DFT results

compound; space group; system; theory; remark; result
zinc-blende InP; F-43m; interstitial H, charge 0, spin 1/2, about C3v symmetry, nucleus: P with 1 H at 1.46 Å and 3 In at 2.57 Å, 3.02 Å from the atom with the most spin; r2SCAN on HSE06 geometries; this charge is never the stable one; ∫(ρ↑ − ρ↓) dV over the atom's Voronoi cell 0.081 electrons
Zn2SnO4 (P4122):Ce_Sn 12.5%, 1.5×10²¹ cm⁻³; -; periodic dopants in the neutral charge state, lattice vectors of the r2SCAN-relaxed undoped host, spin-orbit effects omitted; LAK on r2SCAN geometries; not checked against measurements; number of free charge carriers in the host bands per impurity atom 0.00
H adsorbed as a single atom on RhAl(110) with Al/Rh termination and 3.0 PF3 units per nm² preadsorbed; -; slab cell with a surface area of 1.01 nm²; rev-vdW-DF2; this method missed its lab check on clean surfaces; "ΔEf (vs. H2(g)) -0.47 eV; ΔE_ads relative to the clean surface (positive = weaker adsorption) 0.03 eV"
chlorine substituting for oxygen in amorphous InGaZnO4 with a low density of 5.53 g/cm³; -; mean value over the sites; DD-PBE0 + transition-state theory with r2SCAN prefactors; "a learned potential made the glass; not checked against measurements; a lower hop is often missed; one hop doesn't show how mobile it is"; "log10 of the Cl hopping rate in s⁻¹ over the lowest barrier, charge state +1, at 100 °C -0.2; log10 of the Cl hopping rate in s⁻¹ over the lowest barrier, charge state +1, at 250 °C 3.6; log10 of the Cl hopping rate in s⁻¹ over the lowest barrier, charge state +1, at 400 °C 5.7"